Calculated properties

Within r2SCAN+rVV10, a monoclinic HfZrO4(001) [ferroelectric hafnia (100)]/tetragonal Ba4As2O(001) junction is found to have a work of separation of 1.08 J m-2, a shortest interatomic distance across the interface of 2.65 Å and an interface dipole Δ of 1.89 eV.
Within r2SCAN+rVV10, a tetragonal Pt3Ge(101)/tetragonal MoO2(100) junction is found to have a work of separation of 1.46 J m-2, a shortest interatomic distance across the interface of 1.83 Å and a work function of the film minus that of the substrate of -0.880 eV.
F-43m ThNiSn(100) on P63mc CdS(10-10), fit 2 was studied in r2SCAN+rVV10, where its work of separation equals 1.22 J m-2, its shortest interatomic distance across the interface equals 2.19 Å and its interface dipole Δ equals -1.06 eV.
a rhombohedral AlF3(11-20)/monoclinic HfO2(10-1) junction was studied in r2SCAN+rVV10, where its work of separation equals 1.74 J m-2, its shortest interatomic distance across the interface equals 1.78 Å and its interface dipole Δ equals 2.03 eV.